Calculated properties

orthorhombic IrOsSSbSeTe in Pca2_1
functional: r2SCAN+rVV10
enthalpy of formation: -0.38 eV atom⁻¹

Sc5Nb6N12 in R-3m
functional: r²SCAN
enthalpy of formation: -1.70 eV atom⁻¹

tetragonal AsEuFRh in P4/nmm
functional: r²SCAN
enthalpy of formation: -2.17 eV atom⁻¹

rhombohedral B12N2Zn5 in R-3m
functional: r²SCAN
enthalpy of formation: -0.04 eV atom⁻¹